{"compound": "TiS2", "system": "2D form", "method": "PBEsol", "work function [eV]": 5.8}
{"compound": "NbSe2", "system": "2D form", "method": "LDA", "work function [eV]": 5.8}
{"compound": "CuSnO2", "system": "2D form", "method": "PBEsol", "remark": "doubtful", "work function [eV]": 5.3}
{"compound": "NbWSe4", "system": "2D form, ε_biax = +0.5% in plane", "method": "r²SCAN", "work function [eV]": 5.5}
{"compound": "ReSTe", "system": "2D form, cell parameters taken from WSTe", "method": "WC", "remark": "doubtful", "work function [eV]": 3.9}
{"compound": "FeCuO4", "system": "2D form", "method": "PBE", "work function [eV]": 7.9}
{"compound": "VTe2", "system": "2D form, ε_biax = +3% in plane", "method": "PBEsol", "work function [eV]": 4.7}
{"compound": "HfSnSeS3", "system": "2D form, -2% uniaxial strain along the shortest lattice vector", "method": "PBEsol", "work function [eV]": 6.0}